With ωB97X-D3(BJ), we obtain for the precursor complex for the gas-phase MoI4 + SiH2 → Mo(SiH2I)I3 insertion (triplet) a distance between the Mo and I atoms whose bond is broken in the reaction of 2.62 Å, a Mayer bond order of the Mo–I bond broken in the reaction of 0.90, a r_Mo–Si (bond formed during the reaction) of 3.08 Å, a Mayer bond order of the Mo–Si bond formed in the reaction of 0.28, a r_Si–I (bond formed during the reaction) of 2.63 Å and a Mayer bond order of the Si–I bond formed in the reaction of 0.70.